First-principles data

rev-vdW-DF2//r²SCAN+rVV10 predicts that HCOOH on amorphous HfO₂ with 6.7 OH/nm² (undissociated, 0.84 molecules/nm²) (remark: not checked against measurements; one small patch, and a learned potential made the glass; at best metastable, as a reacted form is lower in r2SCAN+rVV10) has an adsorption energy (negative if bound) of -1.07 eV. rev-vdW-DF2 gives the reaction Ti(CH3CH(CH2)CH3)F3* → Ti(CH3C(CH2)CH3)F3* + H* on Al-terminated γ-TiAl(110) (remark: the barrier may be too low, as DFT didn't follow the whole path) a breaking C-H bond distance at the TS of 1.47 Å, a ν‡ (magnitude of the imaginary frequency, fixed slab) of 469 1/cm and a ZPE difference between transition state and initial state of -0.13 eV. DD-PBE0 gives H interstitial in amorphous In-Ga-Zn-O (In:Ga:Zn = 2:1:3) (simulation cell of 162 atoms, sample ID 4, Fermi level at the conduction band bottom, energies vs. ½H₂) (remark: a learned potential made the glass; not checked against measurements) a formation energy at the most stable site in charge state +1 of -1.03 eV, a lowest formation energy over sites at charge -1, considering only hydride configurations at -1 of 0.47 eV and a formation energy of a hydroxyl with two nearby trapped electrons at the most stable site in charge state -1 of -0.20 eV. ωB97M-V//ωB97X-D3(BJ) predicts that the reaction Co(NH₂)⁺(g) → Co⁺(g) + NH₂(g) (remark: not checked against measurements) has an energy change on dissociation at 0 K of 2.92 eV. B3LYP-D4/C-PCM predicts that the breaking of the Si-N bond of the SiN_x model cluster Si(OH)₃-N(SiH₃)₂ by the HF/H₃O⁺ pair in water (3 additional explicit water molecules, 1 M preassociated etchant, associative pathway) (remark: this method missed its lab check; ωB97M-V's Si-N barriers are far below those from measured etch rates) has a Gibbs energy change at 25 °C on going from the structure at the foot of the ωB97M-V barrier to the one at its top of 58.3 kJ mol⁻¹. r²SCAN+rVV10 + transition-state theory with a kT/h prefactor predicts that an O₂Ge-back-bonded Ge dangling bond near the GeO₂/Ge(001) interface of model 2 (1.1 Å into the amorphous GeO2 from interface 1, total charge 0, reaction: Ge• + HF → Ge-F + H) (remark: one path at one site in one model; a route with other bond changes is lower; an end point may not be fully relaxed; more than one step, with one saddle converged; not checked against measurements) has a log10 of the backward rate constant in s⁻¹, including ZPE correction, at 125 °C of 5.1 and a log10 of the backward rate constant in s⁻¹, including ZPE correction, at 400 °C of 8.5. PBE0-D3(BJ) gives the gas-phase reaction Y(NCO)3 → Y(NCO)2 + NCO (remark: not checked against measurements) an enthalpy of bond dissociation at 298 K of 503.5 kJ mol⁻¹ and a reaction entropy at a temperature of 298 K and a pressure of 1 bar of 166 J/(mol K). r²SCAN-D4//ωB97X-D3(BJ) gives the gas-phase dissociative ionization e⁻ + AlF(NH2) → AlF⁺ + NH2 + 2 e⁻ (remark: not checked against measurements) a minimum energy thermochemically required for the reaction at 0 K of 11.93 eV. RPBE//r²SCAN+rVV10 gives the reaction 1/2 Cl2(g) → Cl(surface) on initially bare TiN(100), after adsorbing 11.2 Cl per nm² (0.71 nm² cell) (remark: not checked against measurements; a rebuilt layer, which a real surface needn't reach) a mean differential reaction energy over the range from zero to this coverage of -1.38 eV and a mean differential reaction energy over the coverage step from 8.4 per nm² to this coverage of -0.62 eV. r²SCAN on r²SCAN+rVV10 geometries predicts that a free-standing (1̄11) slab of monoclinic (P21/c) HfO₂ with 6 cation layers (bare, doped with 1 Ce for Hf per 44 Å² cell, dopants in the second cation layer) (remark: not checked against measurements) has a solution energy (taking up fluorite CeO2 and giving off monoclinic HfO2) of 0.971 eV per Ce and a change in vacuum-level discontinuity on dopant incorporation (surface near the dopants minus remote surface) of 0.00 eV. harmonic transition-state theory on rev-vdW-DF2 predicts that the dissociation of adsorbed SiCl₂I into adsorbed SiCl₂ and adsorbed I on the Ru/Si-terminated (110) surface of CsCl-type RuSi (remark: this method missed its lab check on barriers; the saddle has no imaginary mode on a rigid slab) has a log10 k_fwd (s⁻¹) at 200 °C of 10.6, a log10 k_fwd (s⁻¹) at 300 °C of 11.0, a log10 k_fwd (s⁻¹) at 400 °C of 11.3 and a common logarithm of the rate constant of the back reaction in s⁻¹ per site, at 300 °C and unit coverages of 9.0. scalar-relativistic r²SCAN gives an isolated pair of neutral Li and Tc atoms (lowest electronic state found, positive if the Tc end is positive) a dipole moment with the atoms 1.4 Å apart of -2.61 D, a dipole moment with the atoms 1.5 Å apart of -2.33 D, a dipole moment with the atoms 1.6 Å apart of -2.17 D, a dipole moment with the atoms 1.8 Å apart of -2.22 D, a dipole moment with the atoms 2 Å apart of -2.50 D and a dipole moment with the atoms 2.2 Å apart of -2.65 D.